{"formula": "bare Cu(111)", "case": "reaction Ru(EtCp)2 → C14H17Ru* + H* (by C-H scission; Ru(EtCp)2 = bis(ethylcyclopentadienyl)ruthenium) at a full inhibitor layer of diethyl sulfide (bound by Et2S → C4H9S* + ½ H2; 2.7 per nm²), less one molecule per cell,, 1.48 nm² cell, gas at 10 Pa", "xc": "transition-state theory on rev-vdW-DF2//r2SCAN+rVV10", "remark": "not checked against measurements; assumes that the H is carried off; the inhibitors move aside, over an unknown barrier; with estimated vibrations", "common logarithm of the net per-site reaction rate in s⁻¹ at 150 °C, competition from other reactions ignored": -7.1, "common logarithm of the net per-site reaction rate in s⁻¹ at 250 °C, competition from other reactions ignored": -5.9, "common logarithm of the net per-site reaction rate in s⁻¹ at 350 °C, competition from other reactions ignored": -5.0}